Calculated properties

compound & symmetry & system & functional & remark & result \\
\hline
amorphous In-Ga-Zn oxide (In:Ga:Zn = 1:3:6) & - & O atom (bonded to 3 Zn; 3.90 Å from the defect) at interstitial H (charge +1; as a hydroxyl; nearest metals Zn at 2.4 Å, Zn at 2.4 Å, Zn at 2.6 Å, Ga at 2.8 Å and Zn at 2.8 Å) & LAK on r²SCAN geometries & such values missed their lab check; a learned potential made the glass; includes a lasting rearrangement of the glass & NQCC C_Q for ¹⁷O 3.35 MHz \\
hexagonal La$_2$O$_3$ & P-3m1 & substitutional Sb impurity at the La site (Sb$_\text{La}$), charge -1, spin 1/2, about Cs symmetry, nucleus: La with 7 O at 2.36 to 2.79 Å, 3.48 Å from the atom with the most spin, mean of 2 alike & HSE & this charge is never the stable one & Voronoi atomic spin population ρ 0.037 electrons; p-orbital spin population in the atom's PAW sphere 0.002 electrons; d-orbital spin population in the atom's PAW sphere 0.009 electrons; N$_f$↑ − N$_f$↓ in the atom's PAW sphere 0.005 electrons \\
first transition state in the aqueous oxidation of the Si-Si bond of Si(OH)3-Si(GeH3)3 (a cluster model of SiGe) by peracetic acid & - & 3 further explicit waters, etchant at 1 mol/L, multistep oxidation; at this point: Si-O forms and H transfer & B3LYP-D4/C-PCM & - & Si–Si distance to the leaving group 2.350 angstrom; imag. freq. (abs. value) 406 1/cm; silicon–oxygen separation along the forming bond 2.210 angstrom; entering group–reaction centre–leaving group angle 81 deg \\
Sn cluster with 3 atoms on θ-TaN(0001), the next N sites being fully occupied by NH & - & most stable cluster geometry obtained, surface reaction not included & RPBE & the same calculation in r2SCAN+rVV10 missed its lab check; an idealized termination & energy gain per atom on clustering of isolated adatoms (positive if clustering is favorable) -0.31 eV; dissociation energy for loss of one atom as an isolated adatom -0.08 eV; binding energy per atom relative to free atoms (positive = bound) 1.51 eV \\
amorphous phase of In-Ga-Zn-O with 3:2:1 cation stoichiometry & - & O atom (bonded to 1 In, 1 Ga and 1 Zn; 3.21 Å from the defect) at interstitial H (charge +1; as a hydroxyl; nearest metals Ga at 2.5 Å, In at 2.7 Å, Zn at 2.8 Å, Ga at 3.1 Å and In at 3.1 Å) & LAK on r²SCAN geometries & such values missed their lab check; a learned potential made the glass; includes a lasting rearrangement of the glass & NQCC C_Q for ¹⁷O 5.60 MHz \\
cubic InP & F-43m & native In interstitial (In$_\text{i}$), energetically preferred configuration in each charge state & r²SCAN & - & diagonal component of the isotropic elastic dipole tensor, P$_{11}$ = P$_{22}$ = P$_{33}$ (charge state +3, E$_F$ at VBM, positive for lattice expansion) 14.6 eV \\
bare Ta(110) surface & - & reaction OH* → O* + H* (ligand's decomposition on a metal; following H2O → OH* + H), A = 1.23 nm² per surface cell & transition-state theory on r²SCAN+rVV10 & not checked against measurements & log10 of k in 1/s for the activated step at a temperature of 100 °C 5.1; log10 of k in 1/s for the activated step at a temperature of 200 °C 6.8; log10 of k in 1/s for the activated step at a temperature of 300 °C 8.0; log10 of k in 1/s for the activated step at a temperature of 400 °C 8.7 \\
surface reaction NH* + O* → OH* + N* on the Co/Si-terminated CoSi$_2$(110) surface & - & - & harmonic transition-state theory on r²SCAN+rVV10//rev-vdW-DF2 & the same calculation in rev-vdW-DF2 missed its lab check on barriers & lg(k$_f$/s⁻¹) at 200 °C, site-normalised, unit coverages -2.3; lg(k$_f$/s⁻¹) at 300 °C, site-normalised, unit coverages 0.3; lg(k$_f$/s⁻¹) at 400 °C, site-normalised, unit coverages 2.1; log10 of the site-normalized backward rate constant in s⁻¹ at unit coverages, 300 °C 12.5 \\
outward diffusion of oxygen at the Si/Ti-terminated C54-TiSi$_2$(131) surface & - & axes a < b < c, the most weakly bound atom of an adsorbed layer of 9.5 O atoms/nm² (7 per cell), with the others left on the surface, from its most stable site up to 2.15 Å deep to that on the surface & rev-vdW-DF2 + harmonic transition-state theory & not checked against measurements & rate constant at 200 °C expressed as log₁₀(k/s⁻¹) 5.2; rate constant at 300 °C expressed as log₁₀(k/s⁻¹) 6.5; rate constant at 400 °C expressed as log₁₀(k/s⁻¹) 7.5 \\
4H-SiC & - & Be–Sc defect pair (Be$_\text{Si}$–Sc$_\text{Si}$), energetically preferred configuration in each charge state & HSEsol & not checked against measurements & algebraically smallest eigenvalue of P$_{ij}$, the elastic dipole tensor, in the -2 charge state with E$_F$ at the valence-band edge (positive if the crystal expands) 7.7 eV; P$_2$ (principal elastic dipole components ordered P$_1$ ≤ P$_2$ ≤ P$_3$, positive = expansive), q = -2, E$_F$ = E$_{VBM}$ 12.3 eV; largest principal value of the elastic dipole tensor in charge state -2 with the Fermi level at the VBM (positive for lattice expansion) 13.0 eV \\
an O vacancy with 2 N in place of 2 O beside it near the interface of orthorhombic Hf0.5Zr0.5O2(100) on amorphous SiO2 & - & 0.7 Å into the orthorhombic Hf0.5Zr0.5O2 from interface 1 & HSE & one site in one model; involves a charge at which two N have bonded as N2 or its anion; its depth differs with its charge & total spin magnetisation in charge state +6 0.00 μ_B \\
(-111) facet of HfF$_4$ & - & reaction HfH2* + F* + H2(g) → HfH3* + HF(g) at a top Hf atom (originally bonded to 6 F), surface area of 1.78 nm² per cell & rev-vdW-DF2//r²SCAN+rVV10 & not checked against measurements & ligand-uptake reaction energy 1.92 eV \\